* CSe2 (space group Pbcn): PET-OMat-S (machine-learned potential) (remark: doubtful: it includes the strain energy of another functional's geometry) heat of formation 0.7 eV per atom
* rhombohedral Pd6BiAs (space group R-3m), under uniaxial strain of +1.5% in the [0001] direction: r²SCAN DOS near E_F (about ±0.2 eV) 0.611 states/eV per atom, strain energy E_s 1.730 meV/atom, uniaxial stress σ (positive in tension) 2.181 GPa
* tetragonal HfTiAg (space group P4/nmm): MACE-MPA-0 (machine-learned potential) lowest optical-branch frequency at the BZ center (negative for an imaginary mode) 74.71 cm^-1
* rhombohedral Cs2Rb2HgSb2 (space group R-3m): GGA-PBEsol (remark: without LO-TO splitting) ω_max(Γ) 188 cm^-1
* orthorhombic NdNiAl2 (space group Cmcm), under uniaxial strain of +2% in the [001] direction: GGA-PBEsol DOS near E_F (about ±0.2 eV) 1.711 states/eV per atom, spin polarization near E_F 65.97 %, maximum site-projected spin moment 3.117 μB, uniaxial stress σ (positive in tension) 1.637 GPa
* rhombohedral C3H12AlN (space group R3m), at a pressure of 3 GPa: optB88-vdW (remark: doubtful) effective mass of electrons 1.86 m_e
* hexagonal VGe2 (vanadium digermanide) (space group P6222), under biaxial strain of +1% in the (0001) plane: r²SCAN lattice parameter along the a axis 4.825 Å, lattice parameter c 6.539 Å, calculated density 7.414 g/cm³, average nearest-neighbor distance 2.585 Å, shortest Ge–X distance (X in the first shell) 2.584 Å, longest Ge bond length in the first coordination shell 2.791 Å [experimental value: VGe2 (C40 (CrSi2 type), P6222): a = 4.806, c = 6.634 Å (metastable, synthesized at high pressure, X-ray powder diffraction)]
* tetragonal BaLuTe2F (space group P4/mmm): PET-MAD-S 1.6 (machine-learned potential) (remark: without LO-TO splitting) ω_max(Γ) 346 cm^-1
* monoclinic CaScAuSe3 (space group P21/m): PET-OMAD-S (machine-learned potential) bulk modulus B 53 GPa
* In2HfBr2I4 (space group C2/m), +3% biaxial strain in the (100) plane, other dimensions held: MACE-MPA-0 (machine-learned potential) strain energy E_s 2.850 meV/atom, average in-plane stress (tensile positive) 0.307 GPa
* tetragonal TiZnMg2 (space group P4/mmm): HSE lowest optical-branch frequency at the BZ center (negative for an imaginary mode) 152.9 cm^-1
* tetragonal ZnPbTe2 (space group P4/mmm): SG4 bulk modulus B 51 GPa
* orthorhombic Cd3GeS3Te (space group Amm2), under biaxial strain of -4.5% in the (001) plane: HSE cell volume per atom 26 Å³/atom
* hexagonal TiCo7 (space group P-6m2), (0001)-plane biaxial strain: +1.5%, cell clamped out of plane: MEAM (force field) strain energy E_s 6.960 meV/atom, average in-plane stress (tensile positive) 6.274 GPa
* cubic Co2AlGe (space group Fm-3m): HSE DOS near E_F (about ±0.2 eV) 0.210 states/eV per atom, spin polarization near E_F 11.01 %, maximum site-projected spin moment 0.969 μB
* orthorhombic Pd2InPb3 (space group Fmm2): GGA-PBEsol lattice parameter along the a axis 5.773 Å, unit-cell parameter b 9.496 Å, lattice parameter c 9.687 Å, calculated density 11.87 g/cm³, average nearest-neighbor distance 2.894 Å
* orthorhombic SnGe3Se3Te (space group Amm2): LDA lowest optical-branch frequency at the BZ center (negative for an imaginary mode) 26.29 cm^-1
* rhombohedral SrHgS2O8 (space group R-3): GGA-PBEsol effective mass of electrons 0.80 m_e
* rhombohedral Y2MnZrS6 (space group R3), under biaxial strain of +0.8% in the (10-10) plane: HSE maximum site-projected spin moment 4.515 μB, strain energy E_s 0.832 meV/atom, average in-plane stress (tensile positive) 0.787 GPa
* orthorhombic Pt3Fe2Ni2 (space group Imm2), at a pressure of 15 GPa: PBEsol+DMFT calculated energy gap 0.0 eV
* monoclinic Zr2Ti2MoC4 (space group Cm), under biaxial strain of -3% in the (001) plane: GGA-PBEsol DOS near E_F (about ±0.2 eV) 0.447 states/eV per atom, strain energy E_s 36.01 meV/atom, average in-plane stress (tensile positive) -16.30 GPa
* La3Cu2Ga4 (space group C2/m): HSE DOS near E_F (about ±0.2 eV) 0.463 states/eV per atom
* orthorhombic In8P3Sb5 (space group C222): MS0 (remark: doubtful: it includes the strain energy of another functional's geometry) heat of formation 0.1 eV per atom
* TiMoTaC3 (space group C2): PET-OMat-S (machine-learned potential) cell volume per atom 11 Å³/atom